{"formula": "amorphous Ga-Zn oxide (Ga:Zn = 5:1)", "case": "O atom (bonded to 3 Ga at 1.86 to 1.96 Å) (the 2nd highest in coupling of 3 such), defect-free, quenched sample 8", "xc": "HSE06 on r²SCAN geometries", "remark": "such values missed their lab check; a learned potential made the glass", "quadrupole coupling C_Q of ¹⁷O [MHz]": 6.12}
{"formula": "amorphous In-Zn oxide (In:Zn = 1:2)", "case": "O atom (bonded to 4 Zn at 1.92 to 1.99 Å), defect-free, quenched sample 5", "xc": "DFT (r2SCAN)", "remark": "such values missed their lab check; a learned potential made the glass", "quadrupole coupling C_Q of ¹⁷O [MHz]": -2.38, "field-gradient asymmetry η": 0.39}